Simulation summary

Compound & Symmetry & System & Functional & Remark & Surface energy σ [J/m²] \\
\hline
Heusler Co$_2$FeIn(331) slab & Fm$\bar{3}$m & - & r2SCAN & - & 1.80 \\
orthorhombic Zr$_2$(CN$_2$)N$_2$(010) slab & Immm & - & r2SCAN & - & 0.81 \\
Nb15Al3Sn2 & P42/m & (130) surface & r2SCAN & - & 2.18 \\
orthorhombic LuCr$_4$Si$_2$(120) slab & Pnnm & - & r2SCAN & - & 1.87 \\
triclinic Sr$_2$FeRuO$_6$(02$\bar{1}$) slab & P1 & - & r2SCAN & - & 1.30 \\
monoclinic Sc$_2$PdGe(100) slab & P2$_1$/m & - & r2SCAN & - & 1.13 \\
orthorhombic NaAgMoO$_4$(010) slab & Imma & - & r2SCAN & - & 0.46 \\
LaMoN3 & R-3 & (2-1-13) surface & r2SCAN & perhaps lowered by a distortion & 0.60 \\
tetragonal NiTh$_4$N$_4$(001) slab & P4/nmm & no spin & r2SCAN & - & 1.19 \\
trigonal LiBiSe$_2$(01$\bar{1}$1) slab & P3m1 & - & r²SCAN+rVV10 & - & 0.43 \\
orthorhombic MnFe$_2$B(110) slab & Pnma & - & PBEsol & - & 3.17 \\
monoclinic GeSiO$_4$(001) slab & P2/c & - & r2SCAN & - & 1.62 \\
rhombohedral Zn$_2$InAlSeS$_4$(01$\bar{1}$2) slab & R3m & - & r²SCAN+rVV10 & - & 0.62 \\
ScZn2 & P63/mmc & (10-11) surface & r2SCAN & - & 1.51 \\
Fe6BeSi & P-6m2 & (30-31) surface & r2SCAN & - & 2.20 \\
CsEu2F7 & C2/m & (001) surface & r²SCAN+rVV10 & - & 0.52 \\
AlW3N5 & Pmn21 & (031) surface & r2SCAN & - & 2.50 \\
Mg3V7Si5O20 & C2/m & (001) surface & r²SCAN+U & may be polar & 1.88 \\
orthorhombic indium vanadate(112) slab & - & - & r2SCAN & - & 0.81 \\
InSn2Sb & I-42d & (112) surface & r²SCAN+rVV10 & - & 0.53 \\
orthorhombic Fe$_5$Si$_3$(041) slab & Pbam & - & r2SCAN & - & 1.71 \\
tetragonal FeCo$_3$(111) slab & P4/mmm & - & r2SCAN & - & 2.52 \\
trigonal Li$_2$Fe$_2$Ru$_2$O$_9$(01$\bar{1}$3) slab & P3c1 & - & r2SCAN & may be polar & 1.28 \\
FeCoB & Fmmm & (031) surface & PBEsol & - & 3.18 \\
hexagonal Cr$_4$InGeC$_2$(10$\bar{1}$0) slab & P6$_3$/mmc & - & r2SCAN & - & 1.58 \\
orthorhombic YPaIr(201) slab & Pnma & - & r2SCAN & - & 1.49 \\
orthorhombic calcium manganate(210) slab & Pnma & - & r²SCAN+U & - & 1.60 \\
cubic BiNaFr$_2$Br$_6$(111) surface & #225 & - & r2SCAN & - & 0.17 \\
rhombohedral CrWO$_3$(10$\bar{1}$4) slab & R$\bar{3}$ & - & r²SCAN+U & - & 1.74 \\
Bi2Mg10Te7 & P21 & (102) surface & r²SCAN+rVV10 & - & 0.42 \\
trigonal AgSc(TeO$_3$)$_2$(0001) slab & P$\bar{3}$m1 & - & r2SCAN & - & 0.40 \\
tetragonal V$_2$OTe$_2$(001) slab & I4/mmm & - & r²SCAN+rVV10 & - & 0.17 \\